Computed values

## Ni(tmeda)(C2H4)Cl adsorbed on Al/Ni-terminated NiAl(110), tmeda: tetramethylethylenediamine
rev-vdW-DF2 results
remark: a bond is so stretched that an adsorbate may be little more than its pieces; some starts fell apart, so it may be short-lived
d_min(Ni–Al), adsorbate Ni to surface Al: 2.38 angstrom
d_min(N–Al), adsorbate N to surface Al: 2.27 angstrom
d_min(Cl–Al), adsorbate Cl to surface Al: 2.39 angstrom
longest nickel-carbon bond length in the adsorbate: 2.11 angstrom
largest C-C bond length inside the adsorbate: 1.52 angstrom
longest carbon-nitrogen bond length in the adsorbate: 1.49 angstrom